DFT results

| formula | space group | case | functional | remark | result |
|---|---|---|---|---|---|
| 1T-vanadium ditelluride | - | Ta-on-vanadium substitution, 1 in every 9 substituted | vdW-DF2 | doubtful | net magnetic moment of the simulation cell (spin only) 10.9 μ_B |
| MnSnSb2O8 | Cmmm | neutral Sn-on-Sb antisite, supercell size: 24 atoms | HISS | not the ground state | net magnetic moment of the simulation cell (spin only) 9 μ_B; highest spin moment of any atom 4.397 μ_B |
| Cd4Zn2SeTe5 | P1 | Ga substituting for Cd (site 3 of 4), 1 in 8 | DFT (LDA) | doubtful: the moment doesn't fit the electron count, so bands are partly filled on this k-mesh | net magnetic moment of the simulation cell (spin only) 0.555 μ_B; highest spin moment of any atom 0.155 μ_B |
| MnCuGa | P63/mmc | - | DFT-PBEsol | - | net magnetic moment of the simulation cell (spin only) 34.15 μ_B; highest spin moment of any atom 2.925 μ_B |